First-principles data

RhNiZn2 in P4/mmm
functional: r²SCAN
lowest zone-center optical phonon frequency (negative if imaginary): 87.13 cm⁻¹
ρph(300 K) in the ab plane: 4.156 μΩ-cm
e-ph resistivity at 300 K (I ∥ c): 4.612 μΩ-cm
electron-phonon coupling parameter: 0.092
electronic mean free path ℓ at 300 K: 33.39 nm

CdI2-type SiS2, under uniaxial strain of +1% in the [11-20] direction
functional: HSE06+D3
calculated energy gap: 2.16 eV

Mo3Mn in Cmmm
functional: AM05
average volume per atom: 14.2 A^3/atom

YZn2Al2 in I4/mmm
functional: WC
N(E) within ~0.2 eV of EF: 0.265 states/eV per atom

Ti4P5 in I4/m
functional: r²SCAN
remark: without LO-TO splitting
highest phonon wavenumber at q = 0 (without LO–TO splitting): 365 cm⁻¹

SrPdP in I41md
functional: HSE06
average volume per atom: 21.6 A^3/atom

ordered HgS0.25Se0.5Te0.25 in C2/m, constrained to the Sn4SSe2Te lattice
functional: PBEsol
N(E) within ~0.2 eV of EF: 0.432 states/eV per atom

MgLa3O in Pm-3m
functional: r²SCAN
remark: without LO-TO splitting
highest phonon wavenumber at q = 0 (without LO–TO splitting): 318 cm⁻¹

Ca2CdZnSe4 in R3m
functional: LDA
conduction-band effective mass: 0.14 m_e

Co2FeAl in Fm-3m, (001) in-plane biaxial strain of -2%
functional: EAM (force field)
lowest zone-center optical phonon frequency (negative if imaginary): 194.4 cm⁻¹

Sc4NbV3Si4 in I-42m
functional: PBEsol+SOC
N(E) within ~0.4 eV of EF: 0.863 states/eV per atom
largest atomic spin magnetic moment: 0.040 Bohr magnetons

GaAl5P3As3 in Pmm2
functional: mTASK
calculated direct band gap: 2.299 eV

ZnAsI in Cmcm
functional: LDA
average volume per atom: 28.1 A^3/atom

BeZnS2 in I-42d
functional: r²SCAN
Tr(κL)/3 at 300 K: 19.55 W m⁻¹ K⁻¹
lattice thermal conductivity perpendicular to the c axis at 300 K: 19.89 W m⁻¹ K⁻¹
c-axis lattice thermal conductivity at 300 K: 18.86 W m⁻¹ K⁻¹
average κL at 300 K (isotopically pure): 20.59 W m⁻¹ K⁻¹

TaNbCu3Al3 in P4mm, (001) in-plane biaxial strain of -1.5%
functional: r²SCAN
lattice strain Δd/d0 of the (001) planes: 1.685 %

BaMgCu2 in R-3m
functional: PBEsol
elastic constant C13: 18.53 GPa
elastic constant C33: 57.52 GPa
elastic constant C44: 12.02 GPa
Poisson's ratio from the Hill-averaged bulk and shear moduli: 0.323
polycrystalline longitudinal elastic wave velocity vl: 3.507 km/s
aggregate shear-wave velocity VS: 1.792 km/s

Ti2VAlN2 in Imm2
functional: r²SCAN
average volume per atom: 11.7 A^3/atom

ordered AlP0.4Sb0.4As0.2 in P1
functional: r²SCAN
static dielectric constant: 10.8

ScPdCu2Ni2 in Imm2
functional: SCAN+rVV10
formation energy from the elements: -0.38 eV atom⁻¹

Sr2CaMgO4 in Cmmm
functional: PBEsol
mean high-frequency relative permittivity: 3.887
orientationally averaged refractive index in the long-wavelength limit: 1.972

Sr2K3TlO4 in Cm
functional: MACE-MPA-0+D3(BJ) (machine-learned potential)
aggregate shear-wave velocity VS: 1.935 km/s
Debye temperature from elastic constants: 232.0 K

β-cristobalite SiO2 in I-42d, +4.5% equibiaxial strain in (100), other strain components zero
functional: non-SCC DFTB (tight binding)
elastic strain energy: 21.87 meV per atom
half-trace of the in-plane stress tensor (compression negative): 5.423 GPa

MgYScAl in F-43m
functional: LDA
formation energy from the elements: -0.30 eV atom⁻¹

SrGa4O7 in C2/c, under uniaxial strain of +0.75% in the [010] direction
functional: HSE06
calculated energy gap: 4.35 eV